At the harmonic transition-state theory on optB88-vdW//rev-vdW-DF2 level, the reaction HCOOH* → HCO* + OH* on Mo(110) precovered with 2.9 (CH3)3CN per nm² (1.75 nm² cell) (remark: the same calculation in rev-vdW-DF2 missed its lab check on clean surfaces' barriers) shows a log10 of the forward rate constant in s⁻¹ at 200 °C of 10.5, a log10 of the forward rate constant in s⁻¹ at 300 °C of 11.0, a log10 of the forward rate constant in s⁻¹ at 400 °C of 11.3 and a base-10 logarithm of the per-site reverse rate constant in s⁻¹ at 300 °C and unit coverages of -3.0.
At the harmonic transition-state theory on rev-vdW-DF2 level, the reaction AlH(CH3)2* → AlH(CH3)* + CH3* on Al/Rh-terminated RhAl(110) precovered with 15.8 Al per nm² (1.01 nm² cell) (remark: this method missed its lab check on clean surfaces' barriers; the surface itself rearranges) shows a log10 of the forward rate constant in s⁻¹ at 200 °C of 12.3, a log10 of the forward rate constant in s⁻¹ at 300 °C of 12.4, a log10 of the forward rate constant in s⁻¹ at 400 °C of 12.4 and a log10 of the reaction probability per gas-surface collision at 300 °C of 0.0.
At the harmonic transition-state theory on RPBE//rev-vdW-DF2 level, the surface reaction cyclo[CCCHCHCHCH](ads) → cyclo[CCCCHCHCH](ads) + H(ads) on Ti₅Si₃(0001) with mixed Si/Ti termination (remark: the program warned about an electronic state) shows a log10 of the forward rate constant in s⁻¹ at 200 °C of -3.9, a log10 of the forward rate constant in s⁻¹ at 300 °C of -1.0, a log10 of the forward rate constant in s⁻¹ at 400 °C of 1.0 and a base-10 logarithm of the per-site reverse rate constant in s⁻¹ at 300 °C and unit coverages of -3.7.
At the harmonic transition-state theory on r²SCAN+rVV10//rev-vdW-DF2 level, the reaction Ni(CO)4* → Ni(CO)3* + CO* on Al-terminated NiAl(100) (remark: the same calculation in rev-vdW-DF2 missed its lab check on barriers; it probably has a faster way to split; no saddle, as the path falls straight to the products) shows a log10 of the forward rate constant in s⁻¹ at 200 °C of 12.6, a log10 of the forward rate constant in s⁻¹ at 300 °C of 12.7, a log10 of the forward rate constant in s⁻¹ at 400 °C of 12.8, a base-10 logarithm of the per-site reverse rate constant in s⁻¹ at 300 °C and unit coverages of 2.7 and a log10 of the reaction probability per gas-surface collision at 300 °C of 0.0.
According to harmonic transition-state theory on optB88-vdW//rev-vdW-DF2, Si₃H₈* → SiH₃SiH₂SiH₂* + H* over RuSi(110) in the CsCl structure type, Ru/Si-terminated, carrying 2.1 TMM/nm² (0.97 nm² cell, tmm: trimethylenemethane) (remark: the same calculation in rev-vdW-DF2 missed its lab check on clean surfaces' barriers; an adsorbate has partly split; it may split as it lands) has a log10 of the forward rate constant in s⁻¹ at 200 °C of 0.1, a log10 of the forward rate constant in s⁻¹ at 300 °C of 2.3 and a log10 of the forward rate constant in s⁻¹ at 400 °C of 3.8.
According to harmonic transition-state theory on optB88-vdW//rev-vdW-DF2, cyclo[CH₂CHCHCHCHCH] ligand loss from Ru(cyclo[CH₂CHCHCHCHCH])(C₆H₆)* to give Ru(C₆H₆)* and cyclo[CH₂CHCHCHCHCH]* on Al/Ru-terminated RuAl(110) (remark: the same calculation in rev-vdW-DF2 missed its lab check on barriers; an adsorbate's ring lies on the surface, and has nearly left its metal) has a log10 of the forward rate constant in s⁻¹ at 200 °C of 8.7, a log10 of the forward rate constant in s⁻¹ at 300 °C of 9.5 and a log10 of the forward rate constant in s⁻¹ at 400 °C of 10.0.
According to harmonic transition-state theory on rev-vdW-DF2, the reaction TiF4* + H* → TiF3* + HF* on Al-terminated γ-TiAl(110) precovered with 8.8 H per nm² (cell cross-section 1.37 nm^2) (remark: this method missed its lab check on clean surfaces' barriers; a lower path, on which other bonds change too, may exist; only an estimate, as no saddle converged; may be too fast, as any rise to the separated fragments isn't counted) has a log10 of the site-normalized forward rate constant in s⁻¹ at unit coverages, 200 °C of -11.0, a log10 of the site-normalized forward rate constant in s⁻¹ at unit coverages, 300 °C of -6.6 and a log10 of the site-normalized forward rate constant in s⁻¹ at unit coverages, 400 °C of -3.6.
According to harmonic transition-state theory on RPBE//rev-vdW-DF2, the Langmuir–Hinshelwood reaction of TaNI₃* with H* yielding TaNI₂* and HI* on N-terminated epsilon-TaN(10-11) (remark: the barrier may be too low, as DFT didn't follow the whole path; the saddle is mainly another motion than the bond's breaking) has a log10 of the site-normalized forward rate constant in s⁻¹ at unit coverages, 200 °C of -13.0, a log10 of the site-normalized forward rate constant in s⁻¹ at unit coverages, 300 °C of -8.3 and a log10 of the site-normalized forward rate constant in s⁻¹ at unit coverages, 400 °C of -5.0.
At the harmonic transition-state theory on rev-vdW-DF2 level, the CH₃NC(CH₃)NCH₂ + O → CH₃NC(CH₃)NCH + OH reaction with all species adsorbed on Cu(111) (remark: this method missed its lab check on barriers) shows a log10 of the site-normalized forward rate constant in s⁻¹ at unit coverages, 200 °C of 6.1, a log10 of the site-normalized forward rate constant in s⁻¹ at unit coverages, 300 °C of 7.4, a log10 of the site-normalized forward rate constant in s⁻¹ at unit coverages, 400 °C of 8.3 and a base-10 logarithm of the per-site reverse rate constant in s⁻¹ at 300 °C and unit coverages of 6.4.
According to harmonic transition-state theory on optB88-vdW//rev-vdW-DF2, the reaction CoCp2* → Co(Cp)* + (Cp)* on Co/Si-terminated CoSi(100) precovered with 6.4 Cl per nm² (1.56 nm² cell) (remark: the same calculation in rev-vdW-DF2 missed its lab check on clean surfaces' barriers; includes a transfer of charge that depends on the cell, and is probably overstated; DFT didn't follow the whole path; may be too fast, as any rise to the separated fragments isn't counted) has a log10 of the forward rate constant in s⁻¹ at 200 °C of -11.1, a log10 of the forward rate constant in s⁻¹ at 300 °C of -6.9 and a log10 of the forward rate constant in s⁻¹ at 400 °C of -4.0.
At the harmonic transition-state theory on RPBE//rev-vdW-DF2 level, the surface step Ir(hfac)* → Ir* + hfac* on Ir(100) (hfac: hexafluoroacetylacetonate) (remark: an earlier saddle may be higher; no saddle was found on the path) shows a log10 of the forward rate constant in s⁻¹ at 200 °C of 6.8, a log10 of the forward rate constant in s⁻¹ at 300 °C of 8.1, a log10 of the forward rate constant in s⁻¹ at 400 °C of 9.1 and a base-10 logarithm of the per-site reverse rate constant in s⁻¹ at 300 °C and unit coverages of 5.0.
At the harmonic transition-state theory on r²SCAN+rVV10//rev-vdW-DF2 level, cleavage of SiH₃N(CH₃)₂* into SiH₂N(CH₃)₂* + H* on a δ-Ni₂Si(100) slab (cell axes b < a < c) terminated by Ni and pre-covered by 13.4 Si per nm² (cell cross-section 1.05 nm^2) (remark: the same calculation in rev-vdW-DF2 missed its lab check on clean surfaces' barriers; the surface itself rearranges; may be too fast, as any rise to the separated fragments isn't counted) shows a log10 of the forward rate constant in s⁻¹ at 200 °C of 7.6, a log10 of the forward rate constant in s⁻¹ at 300 °C of 8.4, a log10 of the forward rate constant in s⁻¹ at 400 °C of 9.0 and a log10 of the reaction probability per gas-surface collision at 300 °C of -0.1.
At the harmonic transition-state theory on r²SCAN+rVV10//rev-vdW-DF2 level, the reaction TiCpCl3* → TiCl3* + (Cp)* on Al-terminated Al3Ti(110) precovered with 17.1 Al per nm² (cell cross-section 1.4 nm^2) (remark: the same calculation in rev-vdW-DF2 missed its lab check on clean surfaces' barriers; the barrier may be too high, as the path starts above the reactants' lowest state; DFT didn't follow the whole path; may be too fast, as any rise to the separated fragments isn't counted) shows a log10 of the forward rate constant in s⁻¹ at 200 °C of -3.0, a log10 of the forward rate constant in s⁻¹ at 300 °C of -0.1, a log10 of the forward rate constant in s⁻¹ at 400 °C of 1.9 and a log10 of the reaction probability per gas-surface collision at 300 °C of -9.6.
At the harmonic transition-state theory on RPBE//rev-vdW-DF2 level, the reaction Co(CH₃CH(CH₂)NC(CH₃)NCH(CH₃)CH₃)* → Co* + CH₃CH(CH₂)NC(CH₃)NCH(CH₃)CH₃* on Al/Co-terminated CoAl(110) (remark: the program warned about an electronic state; the barrier may be far too high, as the path may not begin at the reactant's lowest pose) shows a log10 of the forward rate constant in s⁻¹ at 200 °C of -0.3, a log10 of the forward rate constant in s⁻¹ at 300 °C of 2.0 and a log10 of the forward rate constant in s⁻¹ at 400 °C of 3.6.
At the harmonic transition-state theory on r²SCAN+rVV10//rev-vdW-DF2 level, the reaction SiH3CH3* → CH3* + SiH3* on Si-terminated NiSi2(111) precovered with 9.5 Cl per nm² (1.15 nm² cell) (remark: the same calculation in rev-vdW-DF2 missed its lab check on clean surfaces' barriers; the surface itself rearranges; the barrier may be too high, as the path starts above the reactants' lowest state; the layer rearranges into a higher form than its reference, and a lower one may exist) shows a log10 of the forward rate constant in s⁻¹ at 200 °C of -24.6, a log10 of the forward rate constant in s⁻¹ at 300 °C of -18.4 and a log10 of the forward rate constant in s⁻¹ at 400 °C of -14.1.
According to harmonic transition-state theory on r²SCAN+rVV10//rev-vdW-DF2, SiH₃Cl* → SiH₂Cl* + H* on Ni/Si-terminated NiSi(111) with 1.3 iPr-amd per nm² (1.54 nm² cell, iPr-amd: N,N'-diisopropylacetamidinate) (remark: the same calculation in rev-vdW-DF2 missed its lab check on clean surfaces' barriers; an adsorbed state may be short-lived; getting through the layer probably has a higher barrier; no saddle, as the path falls straight to the products) has a log10 of the forward rate constant in s⁻¹ at 200 °C of 12.6, a log10 of the forward rate constant in s⁻¹ at 300 °C of 12.4 and a log10 of the forward rate constant in s⁻¹ at 400 °C of 12.2.
According to harmonic transition-state theory on r²SCAN+rVV10//rev-vdW-DF2, SiHCl₃* → SiCl₃* + H* on Si-terminated IrSi(011) (b < a < c) with 7.6 Si nm⁻² preadsorbed (cell cross-section 1.57 nm^2) (remark: the same calculation in rev-vdW-DF2 missed its lab check on clean surfaces' barriers; may be too fast, as any rise to the separated fragments isn't counted) has a log10 of the forward rate constant in s⁻¹ at 200 °C of 10.0, a log10 of the forward rate constant in s⁻¹ at 300 °C of 10.3, a log10 of the forward rate constant in s⁻¹ at 400 °C of 10.6 and a log10 of the reaction probability per gas-surface collision at 300 °C of -1.8.
At the harmonic transition-state theory on rev-vdW-DF2 level, the reaction CHNH2* → CNH2* + H* on Al-terminated Ni2Al3(10-11) (remark: this method missed its lab check on barriers) shows a log10 of the forward rate constant in s⁻¹ at 200 °C of -0.7, a log10 of the forward rate constant in s⁻¹ at 300 °C of 1.8, a log10 of the forward rate constant in s⁻¹ at 400 °C of 3.6 and a base-10 logarithm of the per-site reverse rate constant in s⁻¹ at 300 °C and unit coverages of 0.8.
According to harmonic transition-state theory on optB88-vdW//rev-vdW-DF2, the MoSi₂(10-11) surface reaction CH₂CHCHCH₂* → CH₂CHCHCH* + H* (hexagonal crystal structure, Si-terminated slab) (remark: the same calculation in rev-vdW-DF2 missed its lab check on barriers) has a log10 of the forward rate constant in s⁻¹ at 200 °C of 5.1, a log10 of the forward rate constant in s⁻¹ at 300 °C of 6.4, a log10 of the forward rate constant in s⁻¹ at 400 °C of 7.2, a base-10 logarithm of the per-site reverse rate constant in s⁻¹ at 300 °C and unit coverages of 4.9 and a log10 of the reaction probability per gas-surface collision at 300 °C of 0.0.
According to harmonic transition-state theory on RPBE//rev-vdW-DF2, the reaction Mo(NH2)(PF3)2* → Mo(PF3)2* + NH2* on Mo/N-terminated β-Mo2N(001) has a log10 of the forward rate constant in s⁻¹ at 200 °C of 5.9, a log10 of the forward rate constant in s⁻¹ at 300 °C of 7.3, a log10 of the forward rate constant in s⁻¹ at 400 °C of 8.3 and a base-10 logarithm of the per-site reverse rate constant in s⁻¹ at 300 °C and unit coverages of 10.4.
At the harmonic transition-state theory on r²SCAN+rVV10//rev-vdW-DF2 level, the reaction WCl5* + AlH3Cl* → WHCl5* + AlH2Cl* on W(110) (remark: the same calculation in rev-vdW-DF2 missed its lab check on barriers; the path's real top is probably higher; only an estimate, as no saddle converged) shows a log10 of the site-normalized forward rate constant in s⁻¹ at unit coverages, 200 °C of 1.9, a log10 of the site-normalized forward rate constant in s⁻¹ at unit coverages, 300 °C of 3.6 and a log10 of the site-normalized forward rate constant in s⁻¹ at unit coverages, 400 °C of 4.9.
At the harmonic transition-state theory on r²SCAN+rVV10//rev-vdW-DF2 level, CH₃CH₂CH₂CH₂* → CH₃CH₂CH₂CH* + H*, Al/Cu-terminated η2-CuAl(001), axes b < c < a (remark: the same calculation in rev-vdW-DF2 missed its lab check on barriers; the barrier may be too low, as DFT didn't follow the whole path) shows a log10 of the forward rate constant in s⁻¹ at 200 °C of -5.8, a log10 of the forward rate constant in s⁻¹ at 300 °C of -2.5, a log10 of the forward rate constant in s⁻¹ at 400 °C of -0.3 and a base-10 logarithm of the per-site reverse rate constant in s⁻¹ at 300 °C and unit coverages of 3.1.
At the harmonic transition-state theory on optB88-vdW//rev-vdW-DF2 level, O₂* → 2 O* on Cl-precovered Ru(0001) (5.9 Cl/nm²) (cell cross-section 1.02 nm^2) (remark: the same calculation in rev-vdW-DF2 missed its lab check on clean surfaces' barriers) shows a log10 of the forward rate constant in s⁻¹ at 200 °C of 12.9, a log10 of the forward rate constant in s⁻¹ at 300 °C of 13.0, a log10 of the forward rate constant in s⁻¹ at 400 °C of 13.0 and a base-10 logarithm of the per-site reverse rate constant in s⁻¹ at 300 °C and unit coverages of -15.8.
At the harmonic transition-state theory on optB88-vdW//rev-vdW-DF2 level, the reaction SiH3CH3* → SiH2CH3* + H* on Si-terminated PtSi(011) (axes b < a < c) precovered with 3.8 CH2CHCH2 per nm² (cell cross-section 1.58 nm^2) (remark: the same calculation in rev-vdW-DF2 missed its lab check on clean surfaces' barriers) shows a log10 of the forward rate constant in s⁻¹ at 200 °C of 1.5, a log10 of the forward rate constant in s⁻¹ at 300 °C of 3.2, a log10 of the forward rate constant in s⁻¹ at 400 °C of 4.4, a base-10 logarithm of the per-site reverse rate constant in s⁻¹ at 300 °C and unit coverages of -0.7 and a log10 of the reactive sticking probability at 300 °C, assuming no blocking by the layer of -8.0.
At the harmonic transition-state theory on rev-vdW-DF2 level, the reaction SiF2* → SiF* + F* on Co/Si-terminated CoSi2(110) (remark: this method missed its lab check on barriers) shows a log10 of the forward rate constant in s⁻¹ at 200 °C of 5.1, a log10 of the forward rate constant in s⁻¹ at 300 °C of 6.4, a log10 of the forward rate constant in s⁻¹ at 400 °C of 7.3, a base-10 logarithm of the per-site reverse rate constant in s⁻¹ at 300 °C and unit coverages of 5.1 and a log10 of the reaction probability per gas-surface collision at 300 °C of 0.0.
At the harmonic transition-state theory on r²SCAN+rVV10//rev-vdW-DF2 level, the reaction Al(CH3)2Cl2* → Al(CH3)Cl2* + CH3* on Al/Cu-terminated θ-CuAl2(101) (remark: the same calculation in rev-vdW-DF2 missed its lab check on barriers; DFT didn't follow the whole path) shows a log10 of the forward rate constant in s⁻¹ at 200 °C of 5.6, a log10 of the forward rate constant in s⁻¹ at 300 °C of 6.7, a log10 of the forward rate constant in s⁻¹ at 400 °C of 7.5 and a base-10 logarithm of the per-site reverse rate constant in s⁻¹ at 300 °C and unit coverages of 1.9.
According to harmonic transition-state theory on r²SCAN+rVV10//rev-vdW-DF2, SiH₂I₂(a) → SiHI₂(a) + H(a) on Si-terminated TaSi₂(10-12) predosed to a coverage of 9.2 Cl atoms/nm² (cell cross-section 1.53 nm^2) (remark: the same calculation in rev-vdW-DF2 missed its lab check on clean surfaces' barriers; the surface itself rearranges; the layer rearranges into a lower form than its reference; it may split as it lands; the layer has a lower arrangement that the search missed; counts from the reactant's rearranged layer; the top may be too high, as its layer is in a higher form than the reactant's; may include a further rebuilding of the surface; the layer is metastable) has a log10 of the forward rate constant in s⁻¹ at 200 °C of -11.3, a log10 of the forward rate constant in s⁻¹ at 300 °C of -7.1 and a log10 of the forward rate constant in s⁻¹ at 400 °C of -4.1.
At the harmonic transition-state theory on RPBE//rev-vdW-DF2 level, the reaction Rh(EtCp)(chd)* + O* → Rh(cyclo[C(CHCH3)CHCHCHCH])(chd)* + OH* on Rh(211) precovered with 7.9 O per nm² (1.78 nm² cell, chd: 1,3-cyclohexadiene) (remark: the layer rearranges into a higher form than its reference, and a lower one may exist; an adsorbate's ring lies on the surface, and has nearly left its metal; may be too fast, as any rise to the separated fragments isn't counted) shows a log10 of the site-normalized forward rate constant in s⁻¹ at unit coverages, 200 °C of 3.8, a log10 of the site-normalized forward rate constant in s⁻¹ at unit coverages, 300 °C of 5.5 and a log10 of the site-normalized forward rate constant in s⁻¹ at unit coverages, 400 °C of 6.7.
According to harmonic transition-state theory on optB88-vdW//rev-vdW-DF2, the reaction CCHCH2O* → CCHCHO* + H* on Pt(111) (remark: the same calculation in rev-vdW-DF2 missed its lab check on barriers) has a log10 of the forward rate constant in s⁻¹ at 200 °C of 8.9, a log10 of the forward rate constant in s⁻¹ at 300 °C of 9.6, a log10 of the forward rate constant in s⁻¹ at 400 °C of 10.1 and a base-10 logarithm of the per-site reverse rate constant in s⁻¹ at 300 °C and unit coverages of 3.4.
According to harmonic transition-state theory on optB88-vdW//rev-vdW-DF2, the reaction Hf(N(CH3)2)4* + H* → Hf(N(CH3)2)3* + HN(CH3)2* on Hf/N-terminated HfN(100) (remark: the same calculation in rev-vdW-DF2 missed its lab check on barriers; the saddle is only one stage's, and another may be higher; a lower minimum lies just before the saddle; DFT didn't follow the whole path) has a log10 of the site-normalized forward rate constant in s⁻¹ at unit coverages, 200 °C of -7.2, a log10 of the site-normalized forward rate constant in s⁻¹ at unit coverages, 300 °C of -3.8 and a log10 of the site-normalized forward rate constant in s⁻¹ at unit coverages, 400 °C of -1.5.
At the harmonic transition-state theory on rev-vdW-DF2 level, transfer of one Cl atom from adsorbed cyclo[CH(SiCl₂)CHCHCHCH] to the surface, giving cyclo[CH(SiCl)CHCHCHCH]*, on the silicon-terminated (110) facet of Mo₅Si₃ (remark: this method missed its lab check on barriers; the barrier may be too low, as DFT didn't follow the whole path) shows a log10 of the forward rate constant in s⁻¹ at 200 °C of 8.3, a log10 of the forward rate constant in s⁻¹ at 300 °C of 9.1, a log10 of the forward rate constant in s⁻¹ at 400 °C of 9.7 and a base-10 logarithm of the per-site reverse rate constant in s⁻¹ at 300 °C and unit coverages of 5.9.
At the harmonic transition-state theory on rev-vdW-DF2 level, RhF₆(ads) → RhF₅(ads) + F(ads) on RhSi(011) (MnP structure, b < a < c), Si termination, Si precoverage 12.6 nm⁻² (cell cross-section 1.58 nm^2) (remark: this method missed its lab check on clean surfaces' barriers; the surface itself rearranges; the layer rearranges into a higher form than its reference, and a lower one may exist; an adsorbed state may be short-lived; it may split as it lands; the search may have missed a lower arrangement of the layer; no saddle was found on the path; may be too fast, as any rise to the separated fragments isn't counted; further bonds break past the saddle) shows a log10 of the forward rate constant in s⁻¹ at 200 °C of 13.0, a log10 of the forward rate constant in s⁻¹ at 300 °C of 13.0 and a log10 of the forward rate constant in s⁻¹ at 400 °C of 13.1.